DFT results

With B3LYP, we obtain for Zn16O15Te (Cm) a volume of 13.0 Å³/atom. With r2SCAN meta-GGA, we obtain for La3SbO7 (Cmcm) a volume of 15.0 Å³/atom. Calculations on Ag2MgSiO4 (Pc) with HSE06 hybrid DFT yield a volume of 13.2 Å³/atom. With r2SCAN+rVV10, we obtain for BiSiTe3 (R-3) a volume of 33.7 Å³/atom.